Simulation summary

tetragonal Mg-Rh-Pt compound Mg₂RhPt (space group P4/mmm) was studied in DFT (r2SCAN), where its reflectance (450 nm) equals 57 %, its reflectance (550 nm) equals 68 %, its reflectance (633 nm) equals 69 % and its reflectance (650 nm) equals 68 %.
orthorhombic Mg-Zn-In compound Mg₈ZnIn₂ (space group Immm) was studied in DFT (r2SCAN), where its reflectance (450 nm) equals 83 %, its reflectance (550 nm) equals 81 %, its reflectance (633 nm) equals 79 % and its reflectance (650 nm) equals 79 %.
TiNbSi2As2 (space group P4mm) was studied in DFT (r2SCAN), where its reflectance (450 nm) equals 54 %, its reflectance (550 nm) equals 50 %, its reflectance (633 nm) equals 48 % and its reflectance (650 nm) equals 48 %.
Within DFT (r2SCAN), orthorhombic Co-Ni compound Co₃Ni (space group Pmmn) is found to have a reflectance (450 nm) of 68 %, a reflectance (550 nm) of 71 %, a reflectance (633 nm) of 68 % and a reflectance (650 nm) of 67 %.
Within DFT (r2SCAN), hexagonal Sr-Pd-Sn compound SrPd₆Sn₄ (space group P6̄m2) is found to have a reflectance (450 nm) of 50 %, a reflectance (550 nm) of 52 %, a reflectance (633 nm) of 52 % and a reflectance (650 nm) of 53 %.
Within DFT (r2SCAN), tetragonal EuMnNH₂ (space group P4/mmm) is found to have a reflectance (450 nm) of 36 %, a reflectance (550 nm) of 40 %, a reflectance (633 nm) of 36 % and a reflectance (650 nm) of 36 %.
tetragonal Ni-Ru-Al compound Ni₂RuAl₃ (space group P4/mmm) was studied in DFT (r2SCAN), where its reflectance (450 nm) equals 46 %, its reflectance (550 nm) equals 49 %, its reflectance (633 nm) equals 51 % and its reflectance (650 nm) equals 52 %.
monoclinic scandium zirconium sulfide ScZrS₃ (space group P2₁/m) was studied in DFT (r2SCAN), where its reflectance (450 nm) equals 29 %, its reflectance (550 nm) equals 21 %, its reflectance (633 nm) equals 16 % and its reflectance (650 nm) equals 15 %.
Within DFT (r2SCAN), MnPdAu2 (space group P4/mmm) is found to have a reflectance (450 nm) of 59 %, a reflectance (550 nm) of 58 %, a reflectance (633 nm) of 62 % and a reflectance (650 nm) of 63 %.
tetragonal Y-Sc-Ga compound YSc₃Ga₄ (space group P4/mmm) was studied in DFT (r2SCAN), where its reflectance (450 nm) equals 59 %, its reflectance (550 nm) equals 58 %, its reflectance (633 nm) equals 58 % and its reflectance (650 nm) equals 59 %.
Within DFT (r2SCAN), monoclinic lanthanum yttrium selenide LaY₄Se₅ (space group C2/m) is found to have a reflectance (450 nm) of 17 %, a reflectance (550 nm) of 49 %, a reflectance (633 nm) of 66 % and a reflectance (650 nm) of 69 %.
YbNiH3 (space group Pm-3m) was studied in DFT (r2SCAN), where its reflectance (450 nm) equals 34 %, its reflectance (550 nm) equals 29 %, its reflectance (633 nm) equals 22 % and its reflectance (650 nm) equals 20 %.
Within DFT (r2SCAN), HgIn2F2 (space group I4/mmm) is found to have a reflectance (450 nm) of 48 %, a reflectance (550 nm) of 40 %, a reflectance (633 nm) of 41 % and a reflectance (650 nm) of 40 %.
tetragonal La-Mg-Ga compound LaMg₆Ga₂ (space group P4/mmm) was studied in DFT (r2SCAN), where its reflectance (450 nm) equals 73 %, its reflectance (550 nm) equals 70 %, its reflectance (633 nm) equals 70 % and its reflectance (650 nm) equals 69 %.
Y2Pd4SnGe3 (space group P-4m2) was studied in DFT (r2SCAN), where its reflectance (450 nm) equals 42 %, its reflectance (550 nm) equals 45 %, its reflectance (633 nm) equals 61 % and its reflectance (650 nm) equals 63 %.
Within DFT (r2SCAN), YPdPtSn (space group F-43m) is found to have a reflectance (450 nm) of 22 %, a reflectance (550 nm) of 59 %, a reflectance (633 nm) of 70 % and a reflectance (650 nm) of 71 %.
tetragonal Sc-Zr-Co compound Sc₄ZrCo₅ (space group P4/mmm) was studied in DFT (r2SCAN), where its reflectance (450 nm) equals 51 %, its reflectance (550 nm) equals 47 %, its reflectance (633 nm) equals 44 % and its reflectance (650 nm) equals 44 %.
Within DFT (r2SCAN), monoclinic Sc-Ni-Zn compound Sc₂Ni₂Zn₃ (space group C2/m) is found to have a reflectance (450 nm) of 51 %, a reflectance (550 nm) of 55 %, a reflectance (633 nm) of 61 % and a reflectance (650 nm) of 62 %.
tetragonal Mn2NiGa (space group I-4m2) was studied in DFT (r2SCAN), where its reflectance (450 nm) equals 53 %, its reflectance (550 nm) equals 50 %, its reflectance (633 nm) equals 53 % and its reflectance (650 nm) equals 53 %.
tetragonal LaCu₂SiP (space group I4mm) was studied in DFT (r2SCAN), where its reflectance (450 nm) equals 50 %, its reflectance (550 nm) equals 47 %, its reflectance (633 nm) equals 48 % and its reflectance (650 nm) equals 48 %.
Within DFT (r2SCAN), cubic rhodium gallium germanide RhGaGe (space group F4̄3m) is found to have a reflectance (450 nm) of 51 %, a reflectance (550 nm) of 44 %, a reflectance (633 nm) of 54 % and a reflectance (650 nm) of 59 %.
Ni2AlP (space group P21/c) was studied in DFT (r2SCAN), where its reflectance (450 nm) equals 44 %, its reflectance (550 nm) equals 50 %, its reflectance (633 nm) equals 53 % and its reflectance (650 nm) equals 53 %.
Within DFT (r2SCAN), MgInGa (space group Amm2) is found to have a reflectance (450 nm) of 85 %, a reflectance (550 nm) of 85 %, a reflectance (633 nm) of 87 % and a reflectance (650 nm) of 87 %.
Within DFT (r2SCAN), Cu2Ag5 (space group I4/mmm) is found to have a reflectance (450 nm) of 63 %, a reflectance (550 nm) of 82 %, a reflectance (633 nm) of 94 % and a reflectance (650 nm) of 95 %.